crystal  case  theory  average distance between the defect N atom and 2 neighboring O atoms [angstrom]  average distance between the defect Al atom and 3 neighboring O atoms [angstrom]
cubic scandium sesquioxide  Al substituting for Sc complexed with N substituting for O (AlSc–NO), q = +4, point group C1  RPBE at r2SCAN's lattice  1.342  1.755